DFT results

* HfZrTa₂Te₈ [P2/m], uniaxial strain ε = -2.4% along [010]: DFT (LDA) density of electronic states g(E) within roughly 0.4 eV on either side of the Fermi level 0.475 states/eV per atom
* Pb₂SbI [P3m1]: DFT (PBE) V/N 42.6 Å3/atom
* IrSi2 [Fm-3m], +1.2% uniaxial strain along [001]: optB88-vdW (remark: without LO-TO splitting) top zone-centre optical mode 301 cm^-1
* LiCO2 [P21/c]: DFT (PBEsol) computed band gap 3.26 eV